| crystal | symmetry | theory | net magnetic moment μ [μ_B/atom] |
|---|---|---|---|
| PbCdF6 | R-3 | r²SCAN+rVV10 | 0.0 |